First-principles data

Task: estimate the DFT (PBEsol) result for BeZn<sub>3</sub>TeS<sub>3</sub> (space group R3m).
Answer: orientationally averaged effective hole mass (harmonic average) 0.379 m₀, G<sub>VRH</sub> 34.95 GPa, isotropic Young's modulus in the Voigt–Reuss–Hill (VRH) scheme 90.26 GPa, maximum phonon frequency at Γ (simulation cell) 506.4 cm⁻¹, ΔE<sub>mix</sub> vs. P-43m BeZn<sub>3</sub>Te<sub>4</sub> and P-43m BeZn<sub>3</sub>S<sub>4</sub> 57.41 meV per atom and Poisson's ratio (Voigt–Reuss–Hill average) 0.291